At the r²SCAN level, La10MgGa9O30 (space group #2) shows a mean atomic volume of 11.8 A^3/atom. At the r²SCAN level, Ti8Rh7Al15 (space group #44) shows a shear modulus of 94 GPa and a Young's modulus of elasticity of 236 GPa. At the r²SCAN level, NaMgBO3 (space group #15) shows a density ρ of 2.99 g/cc, an E_hull (compound itself excluded from the hull) of -3 meV/atom and an E_coh of 5.53 eV/atom. According to r²SCAN, Bi6MoO12 (space group #148) has a density ρ of 8.76 g/cc, an E_hull (compound itself excluded from the hull) of 30 meV/atom and an E_coh of 4.26 eV/atom.